{"formula": "wurtzite ZnO(0001) capacitor with short-circuited Rh(111) electrodes", "case": "8 cation planes thick, fcc Rh strained to fit the film, abrupt single-domain model", "xc": "RPBE on r²SCAN+rVV10 geometries", "remark": "the same calculation in r2SCAN+rVV10 missed its lab check; carriers spilled into the film in r2SCAN+rVV10, so barriers and fields reflect a pinned band edge, not the interface; includes any change in the interface's bonding", "ΔφBn on switching P from pointing toward the electrode to pointing away from it [eV]": -0.67}
{"formula": "wurtzite Al0.67Sc0.33N(0001) capacitor with Ru(0001) electrodes under short-circuit boundary conditions", "case": "8 cation planes thick, ordered alloy with zigzag chains of the rarer cation, hcp Ru strained to fit the film, abrupt single-domain model", "xc": "LDA on r²SCAN+rVV10 geometries", "remark": "the same calculation in r2SCAN+rVV10 missed its lab check; includes any change in the interface's bonding", "ΔφBn on switching P from pointing toward the electrode to pointing away from it [eV]": -0.29}
{"formula": "orthorhombic (Pca2_1) Hf0.5Zr0.5O2(001) ferroelectric capacitor with Mo(110) electrodes at zero bias", "case": "8 cation planes thick, ordered alloy, bcc Mo strained to fit the film, abrupt single-domain model, polarization counted from cubic fluorite, with W in place of all the outermost cations and 1 O added for each outermost cation at its top interface, at the top electrode", "xc": "RPBE on r²SCAN+rVV10 geometries", "remark": "the same calculation in r2SCAN+rVV10 missed its lab check; includes any change in the interface's bonding", "ΔφBn on switching P from pointing toward the electrode to pointing away from it [eV]": 0.77}
{"formula": "hexagonal wurtzite AlN(0001) slab between the Hf-terminated (111) surfaces of two HfN electrodes shorted together", "case": "8 cation planes thick, rock-salt HfN strained to fit the film, abrupt single-domain model", "xc": "LDA on r²SCAN+rVV10 geometries", "remark": "the same calculation in r2SCAN+rVV10 missed its lab check; includes any change in the interface's bonding", "ΔφBn on switching P from pointing toward the electrode to pointing away from it [eV]": -1.54}
{"formula": "a shorted capacitor of polar (Pca21) Hf0.5Zr0.5O2 (001) between W(110) electrodes", "case": "8 cation planes thick, ordered alloy, bcc W strained to fit the film, abrupt single-domain model, polarization counted from cubic fluorite, with 1/2 O removed and 1/2 F added for each outermost cation at its top interface, at the top electrode", "xc": "RPBE on r²SCAN+rVV10 geometries", "remark": "the same calculation in r2SCAN+rVV10 missed its lab check; includes any change in the interface's bonding", "ΔφBn on switching P from pointing toward the electrode to pointing away from it [eV]": -0.34}
{"formula": "a shorted capacitor of tetragonal (P4mm) PbTiO3 (001) between Pt(001) electrodes", "case": "17 cation planes thick, ending in PbO, fcc Pt strained to fit the film, abrupt single-domain model", "xc": "PBEsol with a finer k-mesh on r²SCAN+rVV10 geometries", "remark": "the same calculation in r2SCAN+rVV10 missed its lab check; includes any change in the interface's bonding", "ΔφBn on switching P from pointing toward the electrode to pointing away from it [eV]": 0.39}
{"formula": "wurtzite Al0.67Sc0.33N(0001) capacitor with short-circuited Al(111) electrodes", "case": "8 cation planes thick, ordered alloy with zigzag chains of the rarer cation, fcc Al strained to fit the film, abrupt single-domain model, with 1 N removed and 1 O added for each outermost cation at its top interface, at the top electrode", "xc": "RPBE on r²SCAN+rVV10 geometries", "remark": "the same calculation in r2SCAN+rVV10 missed its lab check; an electrode reconstructed; carriers spilled into the film in r2SCAN+rVV10, so barriers and fields reflect a pinned band edge, not the interface; includes any change in the interface's bonding", "ΔφBn on switching P from pointing toward the electrode to pointing away from it [eV]": 0.98}
{"formula": "shorted FeCAP made of (001)-oriented Pca21 Hf0.5Zr0.5O2 and (111)-oriented, hafnium-terminated HfN electrodes", "case": "8 cation planes thick, ordered alloy, rock-salt HfN strained to fit the film, abrupt single-domain model, polarization counted from cubic fluorite", "xc": "spin-polarized r²SCAN+rVV10 on geometries relaxed without spin", "remark": "the same calculation in r2SCAN+rVV10 missed its lab check; the electrode is strained by up to 5.3%; includes any change in the interface's bonding", "ΔφBn on switching P from pointing toward the electrode to pointing away from it [eV]": 0.33}
{"formula": "a shorted capacitor of tetragonal (P4mm) BaTiO3 (001) between SrO-ended SrRuO3(001) electrodes", "case": "17 cation planes thick, ending in TiO2, cubic perovskite SrRuO3 strained to fit the film, abrupt single-domain model, with Hf in place of all the outermost cations at its top interface, at the bottom electrode", "xc": "LDA on r²SCAN+rVV10 geometries", "remark": "the same calculation in r2SCAN+rVV10 missed its lab check; a band edge may be pinned at the Fermi level; includes any change in the interface's bonding", "ΔφBn on switching P from pointing toward the electrode to pointing away from it [eV]": 0.70}
{"formula": "shorted FeCAP made of (001)-oriented Pca21 HfO2 and (111)-oriented, nitrogen-terminated TaN electrodes", "case": "8 cation planes thick, rock-salt TaN strained to fit the film, abrupt single-domain model, polarization counted from cubic fluorite", "xc": "TASK on r²SCAN+rVV10 geometries", "remark": "the same calculation in r2SCAN+rVV10 missed its lab check; an electrode reconstructed; includes any change in the interface's bonding", "ΔφBn on switching P from pointing toward the electrode to pointing away from it [eV]": -1.70}
{"formula": "shorted FeCAP made of (001)-oriented Pca21 ZrO2 and (0001)-oriented, boron-terminated ZrB2 electrodes", "case": "8 cation planes thick, AlB2-type ZrB2 strained to fit the film, abrupt single-domain model, polarization counted from cubic fluorite", "xc": "RPBE on r²SCAN+rVV10 geometries", "remark": "the same calculation in r2SCAN+rVV10 missed its lab check; includes any change in the interface's bonding", "ΔφBn on switching P from pointing toward the electrode to pointing away from it [eV]": -0.14}
{"formula": "a shorted capacitor of polar (Pca21) Hf0.5Zr0.5O2 (001) between Ti-ended TiN(111) electrodes", "case": "8 cation planes thick, ordered alloy, rock-salt TiN strained to fit the film, abrupt single-domain model, polarization counted from cubic fluorite, with 1/6 O added for each outermost cation at its top interface, at the top electrode", "xc": "PBEsol on r²SCAN+rVV10 geometries", "remark": "the same calculation in r2SCAN+rVV10 missed its lab check; sensitive to spin; includes any change in the interface's bonding", "ΔφBn on switching P from pointing toward the electrode to pointing away from it [eV]": -0.09}
{"formula": "shorted FeCAP made of (001)-oriented Pca21 HfO2 and (0001)-oriented, molybdenum-terminated MoN electrodes", "case": "8 cation planes thick, NiAs-type MoN strained to fit the film, abrupt single-domain model, polarization counted from cubic fluorite", "xc": "r²SCAN+rVV10", "remark": "this method missed its lab check; the electrode is strained by up to 5.7%; includes any change in the interface's bonding", "ΔφBn on switching P from pointing toward the electrode to pointing away from it [eV]": -0.43, "change in electron barrier height on polarisation reversal (away from the electrode minus towards it, rescaled to a thick film) [eV]": -0.39, "screening length λ_eff [Å]": -0.031}
{"formula": "MFM capacitor of tetragonal (P4mm) BaTiO3 (001) with its Ru-terminated RuAl(001) top and bottom electrodes shorted", "case": "17 cation planes thick, ending in BaO, CsCl-type RuAl strained to fit the film, abrupt single-domain model", "xc": "PBEsol with a finer k-mesh on r²SCAN+rVV10 geometries", "remark": "the same calculation in r2SCAN+rVV10 missed its lab check; the electrode is strained by up to 5.9%; carriers spilled into the film in r2SCAN+rVV10, so barriers and fields reflect a pinned band edge, not the interface; includes any change in the interface's bonding", "ΔφBn on switching P from pointing toward the electrode to pointing away from it [eV]": 0.17}
{"formula": "a shorted capacitor of polar (Pca21) HfO2 (001) between Zr-ended ZrN(111) electrodes", "case": "8 cation planes thick, rock-salt ZrN strained to fit the film, abrupt single-domain model, polarization counted from cubic fluorite", "xc": "PBEsol with a finer k-mesh on r²SCAN+rVV10 geometries", "remark": "the same calculation in r2SCAN+rVV10 missed its lab check; the electrode is strained by up to 6.9%; includes any change in the interface's bonding", "ΔφBn on switching P from pointing toward the electrode to pointing away from it [eV]": 0.42}
{"formula": "a shorted capacitor of wurtzite Al0.67Sc0.33N (0001) between Mo(110) electrodes", "case": "8 cation planes thick, ordered alloy with zigzag chains of the rarer cation, bcc Mo strained to fit the film, abrupt single-domain model, with 1 N added for each outermost cation at its top interface, at the top electrode", "xc": "LDA on r²SCAN+rVV10 geometries", "remark": "the same calculation in r2SCAN+rVV10 missed its lab check; an electrode reconstructed; includes any change in the interface's bonding", "ΔφBn on switching P from pointing toward the electrode to pointing away from it [eV]": 0.04}
{"formula": "short-circuited V/PbTiO3/V heterostructure (tetragonal P4mm film, all layers (001)-oriented)", "case": "16 cation planes thick, ending in TiO2 below and PbO above, bcc V strained to fit the film, abrupt single-domain model, at the bottom electrode", "xc": "RPBE on r²SCAN+rVV10 geometries", "remark": "the same calculation in r2SCAN+rVV10 missed its lab check; the electrode is strained by up to 7.9%; carriers spilled into the film in r2SCAN+rVV10, so barriers and fields reflect a pinned band edge, not the interface; sensitive to the k-mesh; includes any change in the interface's bonding", "ΔφBn on switching P from pointing toward the electrode to pointing away from it [eV]": 0.25}
{"formula": "wurtzite GaN(0001) capacitor with short-circuited Ir(111) electrodes", "case": "8 cation planes thick, fcc Ir strained to fit the film, abrupt single-domain model", "xc": "r²SCAN+rVV10", "remark": "this method missed its lab check; includes any change in the interface's bonding", "ΔφBn on switching P from pointing toward the electrode to pointing away from it [eV]": -0.56, "change in electron barrier height on polarisation reversal (away from the electrode minus towards it, rescaled to a thick film) [eV]": -0.55, "screening length λ_eff [Å]": -0.018}
{"formula": "slab of Pca2_1 ZrO2(111) in contact on both sides with the (111) surface of short-circuited iridium electrodes", "case": "6 cation planes thick, fcc Ir strained to fit the film, abrupt single-domain model, polarization counted from cubic fluorite", "xc": "LDA on r²SCAN+rVV10 geometries", "remark": "the same calculation in r2SCAN+rVV10 missed its lab check; includes any change in the interface's bonding", "ΔφBn on switching P from pointing toward the electrode to pointing away from it [eV]": -0.18}
{"formula": "a shorted capacitor of wurtzite AlN (0001) between Pd(110) electrodes", "case": "8 cation planes thick, fcc Pd strained to fit the film, abrupt single-domain model", "xc": "LDA on r²SCAN+rVV10 geometries", "remark": "the same calculation in r2SCAN+rVV10 missed its lab check; includes any change in the interface's bonding", "ΔφBn on switching P from pointing toward the electrode to pointing away from it [eV]": 0.83}
{"formula": "MFM capacitor of tetragonal (P4mm) KNbO3 (001) with its Ir-terminated IrAl(001) top and bottom electrodes shorted", "case": "17 cation planes thick, ending in KO, CsCl-type IrAl strained to fit the film, abrupt single-domain model", "xc": "PBEsol with a finer k-mesh on r²SCAN+rVV10 geometries", "remark": "the same calculation in r2SCAN+rVV10 missed its lab check; the electrode is strained by up to 6.1%; sensitive to the k-mesh; carriers spilled into the film in r2SCAN+rVV10, so barriers and fields reflect a pinned band edge, not the interface; includes any change in the interface's bonding", "ΔφBn on switching P from pointing toward the electrode to pointing away from it [eV]": 0.45}
{"formula": "wurtzite AlN (0001) film sandwiched between short-circuited SrO-terminated SrVO3(001) electrodes", "case": "8 cation planes thick, cubic perovskite SrVO3 strained to fit the film, single domain", "xc": "PBEsol with a finer k-mesh on r²SCAN+rVV10 geometries", "remark": "the same calculation in r2SCAN+rVV10 missed its lab check; an electrode reconstructed; an interface reacted; sensitive to spin; a band edge is near the Fermi level in r2SCAN+rVV10, so carriers may spill into the film; includes any change in the interface's bonding", "ΔφBn on switching P from pointing toward the electrode to pointing away from it [eV]": 4.01}
{"formula": "a shorted capacitor of polar (Pca21) HfO2 (001) between Rh(111) electrodes", "case": "8 cation planes thick, fcc Rh strained to fit the film, abrupt single-domain model, polarization counted from cubic fluorite", "xc": "TASK on r²SCAN+rVV10 geometries", "remark": "the same calculation in r2SCAN+rVV10 missed its lab check; the electrode is strained by up to 5.8%; includes any change in the interface's bonding", "ΔφBn on switching P from pointing toward the electrode to pointing away from it [eV]": -0.47}
{"formula": "shorted FeCAP made of (111)-oriented Pca21 Hf0.5Zr0.5O2 and (0001)-oriented, molybdenum-terminated MoN electrodes", "case": "6 cation planes thick, ordered alloy, NiAs-type MoN strained to fit the film, abrupt single-domain model, polarization counted from cubic fluorite", "xc": "LDA on r²SCAN+rVV10 geometries", "remark": "the same calculation in r2SCAN+rVV10 missed its lab check; the electrode is strained by up to 5.4%; includes any change in the interface's bonding", "ΔφBn on switching P from pointing toward the electrode to pointing away from it [eV]": 0.24}